HSE06 hybrid DFT predicts that Nb4As3P (P1) (P1 order with 44% unlike pairs) has a calculated VBM–CBM gap of 0.00 eV.
r2SCAN meta-GGA predicts that Fe$_4$Mn (R-3m) (at 4.5 GPa) has a calculated VBM–CBM gap of 0.00 eV.